Computed values

[DFT (r2SCAN)] Mg6GaAl2 (C2/c): free-carrier plasma frequency = 5.13 eV, rms Fermi velocity ⟨v_F²⟩^(1/2) = 7.52 ×10⁵ m/s, ρ·λ = 15.2 ×10⁻¹⁶ Ω m², minimum plasma frequency = 4.40 eV, maximum plasma energy ħω_p = 5.79 eV, ρλ product along the best axis = 12.7 ×10⁻¹⁶ Ω m²
[DFT (r2SCAN)] Zn₃MgY₄ (Pmmm, orthorhombic): free-carrier plasma frequency = 3.68 eV, rms Fermi velocity ⟨v_F²⟩^(1/2) = 3.65 ×10⁵ m/s, ρ·λ = 14.6 ×10⁻¹⁶ Ω m², minimum plasma frequency = 3.47 eV, maximum plasma energy ħω_p = 3.90 eV, ρλ product along the best axis = 13.3 ×10⁻¹⁶ Ω m²
[DFT (r2SCAN)] AuHfSc (P4mm, tetragonal): free-carrier plasma frequency = 3.26 eV, rms Fermi velocity ⟨v_F²⟩^(1/2) = 3.58 ×10⁵ m/s, ρ·λ = 18.0 ×10⁻¹⁶ Ω m², minimum plasma frequency = 1.40 eV, maximum plasma energy ħω_p = 3.87 eV, ρλ product along the best axis = 13.0 ×10⁻¹⁶ Ω m²
[DFT (r2SCAN)] BaPd4Si2 (P42/mnm): free-carrier plasma frequency = 3.81 eV, rms Fermi velocity ⟨v_F²⟩^(1/2) = 3.87 ×10⁵ m/s, ρ·λ = 14.9 ×10⁻¹⁶ Ω m², minimum plasma frequency = 3.36 eV, maximum plasma energy ħω_p = 4.58 eV, ρλ product along the best axis = 12.6 ×10⁻¹⁶ Ω m²
[DFT (r2SCAN)] Sm₃PmCe₂N₆ (C2/m, monoclinic): free-carrier plasma frequency = 2.36 eV, rms Fermi velocity ⟨v_F²⟩^(1/2) = 3.45 ×10⁵ m/s, ρ·λ = 35.4 ×10⁻¹⁶ Ω m², minimum plasma frequency = 2.14 eV, maximum plasma energy ħω_p = 2.47 eV, ρλ product along the best axis = 32.2 ×10⁻¹⁶ Ω m²
[DFT (r2SCAN)] Ga₄Ni₄Y₃ (Immm, orthorhombic): free-carrier plasma frequency = 3.95 eV, rms Fermi velocity ⟨v_F²⟩^(1/2) = 4.27 ×10⁵ m/s, ρ·λ = 14.0 ×10⁻¹⁶ Ω m², minimum plasma frequency = 2.74 eV, maximum plasma energy ħω_p = 4.93 eV, ρλ product along the best axis = 9.24 ×10⁻¹⁶ Ω m²
[DFT (r2SCAN)] CuNiHf₄P₂ (Pm, monoclinic): free-carrier plasma frequency = 3.34 eV, rms Fermi velocity ⟨v_F²⟩^(1/2) = 3.29 ×10⁵ m/s, ρ·λ = 16.1 ×10⁻¹⁶ Ω m², minimum plasma frequency = 1.98 eV, maximum plasma energy ħω_p = 4.86 eV, ρλ product along the best axis = 8.09 ×10⁻¹⁶ Ω m²
[DFT (r2SCAN)] Au₂AgMn (I4̄m2, tetragonal): free-carrier plasma frequency = 4.78 eV, rms Fermi velocity ⟨v_F²⟩^(1/2) = 6.84 ×10⁵ m/s, ρ·λ = 15.9 ×10⁻¹⁶ Ω m², minimum plasma frequency = 4.61 eV, maximum plasma energy ħω_p = 5.11 eV, ρλ product along the best axis = 13.9 ×10⁻¹⁶ Ω m²